Calculations on the (110) tetragonal AuNb₈ surface (I4/mmm) (6.8 Å film) with HISS yield a density of states N(E) averaged over approximately EF ± 0.2 eV of 0.827 states/eV per atom.
With DFT (LDA), we obtain for rhombohedral PtKF₆ (R3̄) a density of states N(E) averaged over approximately EF ± 0.2 eV of 1.188 states/eV per atom.